DFT results

InP (F-43m), ordered alloy with Sb on 1 of 8 P sites, neutral In8P7Sb cell of symmetry F-43m, in tension along [111], other stresses relaxed | r²SCAN | strain energy at 1% tensile strain 0.9 meV per atom | strain energy at 2.5% tensile strain 5.4 meV per atom | strain energy at 5% tensile strain 21.2 meV per atom | strain energy at 7.5% tensile strain 46.5 meV per atom | strain energy at 10% tensile strain 80.0 meV per atom | strain energy at 12.5% tensile strain 119.9 meV per atom
γ-InSe (R3m, No. 160), point defect Te_Se, substitutional 3a site bonded to 3 In, mean bond length at the site 2.65 Å, atoms exchanged with the pure elemental phases | HSE06 (remark: not checked against measurements) | energy of defect formation with the Fermi level at the gap centre 0.52 eV | stable charge state q at midgap E_F 0.00 e | ΔE_f(q = 0) with the Fermi energy at the VBM 0.52 eV
Rh(111) slab, initially bare, with Cl surface coverage of 8.0 atoms per square nanometre, 0.75 nm² slab cell | r²SCAN+rVV10 (remark: from a provisional projection; r2SCAN+rVV10's magnetism here may be an artefact) | ICOHP averaged over the bonds from added Cl in a face-centred cubic (fcc) hollow to its 3 Rh neighbours -1.66 eV | mean ICOBI per Cl–Rh bond for Cl adsorbed in an fcc hollow and coordinated to 3 Rh 0.24
bilayer of a-Al₂O₃ on top of a-InGaZnO₄, O atom (bonded to 1 S at 1.62 Å and 2 Al at 1.81 to 1.95 Å; bonded to the added S; 3.8 Å into the amorphous Al2O3 from the interface) at an O vacancy with added S (charge +4; 5.3 Å into the amorphous Al2O3 from the interface) in a stack | r²SCAN ΔSCF on HSE06 geometries (remark: atoms' shifts narrowly missed their lab check; one small model of the interface; includes a wider rearrangement of the stack; atoms move off their sites; a final state kept from drawing electrons into an empty level) | core-level shift (CLS) of O 1s from its mean binding energy inside the pristine (defect-free) amorphous Al₂O₃ 3.47 eV
SiC (P6₃mc, No. 186), B interstitial at the C-core 90° basal Shockley partial dislocation, 4H polytype, Burgers vector 1/3⟨1-100⟩, line along ⟨11-20⟩, glide plane (0001), core structure: glide set, with the double-period reconstruction, one defect per 12.3 Å of line | dielectric-dependent r²SCAN hybrid on r²SCAN geometries (remark: the same calculation in r2SCAN missed its lab check in Si; the core shifts or is rebuilt, so it depends on the defects' spacing) | defect–dislocation binding energy at midgap E_F, q = -1 at the core and q = +1 in the bulk, positive for attraction 5.49 eV
zircon (ZrSiO₄), P_Si–P_Si center, charge +1, spin 1/2, about Cs symmetry, nucleus: O with 1 Si at 1.61 Å and 2 Zr at 2.19 to 2.21 Å, 2.21 Å from the atom with the most spin, mean of 2 alike | PBEsol on HSE06 geometries (remark: this charge is never the stable one; the sign means little, as η is near 1) | eQV_zz/h at the ¹⁷O nucleus 2.58 MHz
aminated monoclinic HfO2(001), with 3.8 bridging NH2 and 3.8 bridging OH per nm², surface Hf atom (bonded to 5 O and N, and to F of the adsorbate; 1.1 Å below the adsorbate-free surface's top heavy atom; one of 2 alike) beside reacted hexafluorobutadiene (split into C4F5 (on O) and F (on Hf)), coverage 0.95 per nm² | r²SCAN on r²SCAN+rVV10 geometries (remark: the surface is metastable, as it has a lower form; other products may be lower) | net Bader charge of the hafnium atom in the ground state 2.64 e | Bader charge on core-ionised Hf, counting the hole's positive charge 2.77 e | range (max − min) of Hf 4f7/2 shifts over like atoms in the initial-state approximation 0.22 eV
rearranged form of bare β-Si3N4(0001), one impact of a neutral 5 eV H atom, incident along the normal, on a line that passes 1.78 Å from N 0.8 Å below the top and 0.46 Å from Si 1.9 Å below the top, slab at 0 K | r²SCAN molecular dynamics (remark: the error in the total energy is over a tenth of the energy lost; one trajectory, not a mean) | E_kin of the remaining atoms at the final time step (87 fs) 0.21 eV | final potential energy gain after 87 fs 0.16 eV | E_diss (damping into the surrounding solid, end of the 87 fs run) 0.07 eV
antipolar orthorhombic (Pbca) Hf0.5Zr0.5O2 with La on 6.25% of the cation sites and W on 3.12% of the cation sites, stress-free, one quasi-random Zr15Hf14La2WO64 cell | r²SCAN+rVV10 | mean La charge state from Bader partitioning, positive for electron loss 2.15 e | mean Hf charge state from Bader partitioning, positive for electron loss 2.73 e | mean Zr charge state from Bader partitioning, positive for electron loss 2.69 e | mean W charge state from Bader partitioning, positive for electron loss 3.14 e | mean O charge state from Bader partitioning, positive for electron loss -1.34 e
amorphous In-Ga-Zn oxide (In:Ga:Zn = 3:1:1), Ga atom (bonded to 4 O; 3.82 Å from the defect) (the higher in coupling of 2 such) at interstitial H (charge -1; as a hydroxyl; nearest metals Ga at 2.6 Å, Ga at 2.7 Å, In at 2.7 Å, In at 2.8 Å and In at 3.2 Å) | r²SCAN (remark: such values missed their lab check; a learned potential made the glass; metals trap two of the electrons, and in HSE06 such forms are almost never as stable as charge +1) | nuclear quadrupole coupling constant C_Q of ⁷¹Ga 7.6 MHz | asymmetry η_Q of the quadrupole coupling tensor 0.66
indium gallium oxide (amorphous, 1 In per 5 Ga), Ga atom (bonded to 4 O; 3.35 Å from the defect) at interstitial H (charge -1; as a hydroxyl; nearest metals Ga at 2.6 Å, In at 2.7 Å, Ga at 2.8 Å, Ga at 2.9 Å and Ga at 3.2 Å) | r²SCAN (remark: not checked against measurements; a learned potential made the glass; metals trap two of the electrons, and in HSE06 such forms are almost never as stable as charge +1; includes a lasting rearrangement of the glass; without the cell's charged background, about 0.2 eV higher per unit of positive charge; with the core hole its sign may differ) | initial-state Ga 1s core-level binding energy shift relative to the Ga average in the defect-free film 0.41 eV | initial-state Ga 1s core-level binding energy shift relative to the same atom in the defect-free structure 0.10 eV
hexagonal BN, Mg_B–V_N center, at the measured lattice, charge 0, atom: N with 2 B at 1.37 to 1.40 Å and 1 Mg at 1.90 Å, 1.9 Å from the defect | PBEsol ΔSCF on r²SCAN geometries (remark: such values missed their lab check) | N 1s core-electron binding energy shift (ΔCEBE) relative to the pristine lattice -2.29 eV
amorphous In-Ga oxide (In:Ga = 3:1), O atom (bonded to 3 In and 1 Ga; 2.90 Å from the defect) (the higher in coupling of 2 such) at an O vacancy (charge 0; the missing O was bonded to 3 In and 1 Ga; nearest metals Ga at 1.6 Å, In at 2.0 Å, In at 2.3 Å, In at 2.7 Å and Ga at 3.4 Å) | LAK on r²SCAN geometries (remark: such values missed their lab check; a learned potential made the glass; it may ionize in a larger cell) | ¹⁷O quadrupole coupling constant (C_Q) 1.88 MHz
Re (P63/mmc), free-standing 0.63 nm thick (10-11) film, 6 atomic layers, both faces Re-terminated and cut 0.35 Å above the next layer, 300 K, current along [11-2-3] | PBEsol on rescaled r²SCAN geometries (remark: not checked against measurements) | ballistic conductance per unit width for a Fermi level shift of -0.2 eV 7.83 G₀/nm | ballistic conductance per unit width for a Fermi level shift of -0.1 eV 7.54 G₀/nm | ballistic conductance per unit width for a Fermi level shift of +0.1 eV 7.34 G₀/nm | ballistic conductance per unit width for a Fermi level shift of +0.2 eV 8.96 G₀/nm
OH-terminated α-cristobalite SiO₂(101) (4.9 single silanols/nm²), etch step (*O)SiF3 + HF(g) + HF(g) → *OH + HF(g) + SiF4(g) (HF breaking the last Si-O back bond, with a second HF as the proton's relay; once the site has reacted with 2 HF), 1.63 nm² slab cell | ωB97M-V//r²SCAN+rVV10 (remark: not checked against measurements) | co-adsorption energy of both molecules before reaction (negative if bound) -1.16 eV | ΔE_r from isolated reactants to desorbed products -0.07 eV | E_rxn at the best site found, isolated reactants to isolated products -0.13 eV | reaction energy to the adsorbed products, referenced to the separated reactants, excluding desorption -0.89 eV | total desorption energy of both gaseous products 0.82 eV
a-InGaZnO₄ (cooling rate 3 K/ps), In atom (with a share of the trapped electrons; neighbours O at 2.19, 2.19, 2.37 and 2.38 Å; nearest metal Ga at 2.64 Å; 4.89 Å from the defect) at an O vacancy holding one H (charge -1; as H on metal; the missing O was bonded to 1 In, 1 Ga and 1 Zn; nearest metals Zn at 1.7 Å, In at 2.0 Å, Ga at 2.6 Å, Ga at 3.4 Å and Ga at 3.6 Å) | r²SCAN (remark: such values missed their lab check, which had only other elements; a learned potential made the glass; metals trap two of the electrons, and in HSE06 such forms are almost never as stable as charge +1; the sign means little, as η is near 1) | C_Q(¹¹⁵In) -412 MHz | asymmetry η_Q of the quadrupole coupling tensor 0.97
ordered In₀.₇₅Al₀.₂₅As (P-43m, No. 215), point defect Re_Al, ordered alloy | DD-RSH-CAM (remark: a charge may not be stable) | q_max (stable charge states) 2 e
Ta₂C (P-3m1, No. 164), bound F–vacancy pair, with the vacancy on the C site,, F at a site neighboring 6 Ta | r²SCAN | q_Bader(F) -0.89 e | F Bader volume 8.9 Å^3
the reaction cyclo[CH(SiCl)CHCHCHCH]* → cyclo[CH(Si)CHCHCHCH]* + Cl* on Si-terminated HfSi(210) (axes b < c < a) | harmonic transition-state theory on RPBE//rev-vdW-DF2 | log10 of the forward rate coefficient in s⁻¹ at 200 °C 10.8 | log10 of the forward rate coefficient in s⁻¹ at 300 °C 11.1 | log10 of the forward rate coefficient in s⁻¹ at 400 °C 11.3 | log10 k_b (s⁻¹ per site, unit coverages) at 300 °C 11.1
t-Hf₀.₅Zr₀.₅O₂ (101) slab in vacuum (P42/nmc, 6 cation layers), indexed on a 3.6 × 3.6 × 5.2 Å cell, Hf and Zr in alternate planes, with 2 H2O taken up on each face, doped with 1 Ti for Hf per 45 Å² cell, dopants in the outermost cation layer at the face with the higher vacuum level before doping | PBEsol on r²SCAN+rVV10 geometries (remark: not checked against measurements; sensitive to the arrangement of H) | vacuum-level step of the doped film minus that of the undoped film (each as the originally higher-level face minus the other) -0.09 eV
interphase-boundary diffusion of Ga along coincidence-matched Cu(111)/N-terminated WC-prototype TaN(0001), surface cell ratio 4:3, misorientation 30°, ε1 = -0.6% and ε2 = -0.6% in TaN | r²SCAN (remark: this method missed its lab check; an idealized interface) | diffusion barrier of the Ga_CuV_Cu pair along [-101] 0.70 eV | diffusion barrier of the Ga_CuV_Cu pair along [1-21] 0.70 eV
amorphous HfO₂ film on a monolayer of MoS₂, O atom (bonded to 3 Hf at 2.02 to 2.25 Å; 1.9 Å from the defect's centre; 4.9 Å into the amorphous HfO2 from the interface) at an O vacancy (charge +2; 5.1 Å into the amorphous HfO2 from the interface) in a stack | r²SCAN ΔSCF on HSE06+D3(BJ) geometries (remark: atoms' shifts narrowly missed their lab check; one small model of the interface; includes a wider rearrangement of the stack) | core-level shift (CLS) of O 1s from its mean binding energy inside the pristine (defect-free) amorphous HfO₂ 0.92 eV
adsorbate-free Al (111) facet, Ge atom (in GeH3; bonded to 3 H, and to Al of the surface) of the adsorbed product of the step GeH4 → GeH3* + H*, coverage 0.91 × 10¹⁴ cm⁻² | r²SCAN on r²SCAN+rVV10 geometries (remark: the product may have lower forms) | net Bader charge of the germanium atom in the ground state 0.44 e | Bader charge on core-ionised Ge, counting the hole's positive charge 0.53 e | Bader electrons gained by the adsorbate upon core-hole creation (overestimates the charge transfer) 0.54
substrate-free ZrO₂ film with a thickness of 5 cation layers, cut parallel to the (111) plane of the polar Pca21 crystal, polar axis along c, 2 O replaced by NH on each surface per 46 Å² cell | r²SCAN+rVV10 (remark: not checked against measurements; sensitive to the arrangement of H) | difference in vacuum energy level, positively poled face minus negatively poled face -1.26 eV